1. CsSrVO4 in P2_1/m: DFT (r2SCAN) effective mass of electrons 4.40 m0